1. 4H-SiC (No. 186), Pt-on-Si substitution (PtSi), 4H, hexagonal Si site, charge state +2: PBEsol (partly with r²SCAN force constants) + T-matrix (remark: not checked against measurements; the defect's scattering is probably a little low; a charged defect's resonance can depend on the cell's size; from a small supercell, whose images affect the defect strongly) lowest phonon scattering resonance frequency (sharp or broad) from phase-shift analysis 3.2 THz
2. wurtzite AlN (No. 186), Ba-on-Al substitution (BaAl), net charge -1 e: PBEsol (partly with r²SCAN force constants) + T-matrix (remark: not checked against measurements; the defect's scattering is probably a little low; a charged defect's resonance can depend on the cell's size; from a small supercell, whose images affect the defect strongly) lowest phonon scattering resonance frequency (sharp or broad) from phase-shift analysis 2.4 THz
3. ZnInGaO4 (No. 160), oxygen monovacancy (V_O), ordered structural model, O site with 1 Zn and 3 In nearest neighbors, q = +2: HSE06 (partly with r²SCAN force constants) + T-matrix (remark: not checked against measurements; the defect's scattering is probably a little low; a charged defect's resonance can depend on the cell's size; the real, disordered material conducts heat much less well; a lower structure may have been missed; this charge state may not be the stable one) lowest phonon scattering resonance frequency (sharp or broad) from phase-shift analysis 2.5 THz
4. wurtzite GaN (P63mc), Bi on Ga's site, neutral: PBEsol (partly with r²SCAN force constants) + T-matrix (remark: not checked against measurements) lowest phonon scattering resonance frequency (sharp or broad) from phase-shift analysis 2.1 THz